## monoclinic hafnium oxide, Sn-for-Hf substitution, net spin 0 μB at charge 0 and 1 μB at charge -1
DFT-r2SCAN results
remark: one charge is never the lowest (negative U); such energies were too low in their lab check
E$_{opt}$ (vertical), electron photoionization to the conduction band from charge -1: 1.79 eV